At the HSE06 on r²SCAN geometries level, an O atom (bonded to 1 In and 2 Ga; 2.81 Å from the defect) at interstitial H (charge -1; as a hydroxyl; nearest metals Ga at 2.2 Å, In at 2.6 Å, In at 2.6 Å, Zn at 2.9 Å and In at 3.4 Å) in melt-quenched amorphous InGaZnO₄ (quench rate 270 K/ps) (remark: such values missed their lab check; a learned potential made the glass; it may ionize in a larger cell; metals trap two of the electrons, and in HSE06 such forms are almost never as stable as charge +1) shows a quadrupole coupling C_Q of ¹⁷O of 6.34 MHz.